According to r2SCAN-L, a (100) thin film of Sc5GeS5 (ca. 11 Å thick, in the ordered crystal's own setting) has a workfunction of 3.57 eV.
According to LDA, tetragonal MnAu2Ag(100) surface [I-4m2, no. 119] (8.0-Å-thick slab) has a workfunction of 4.87 eV.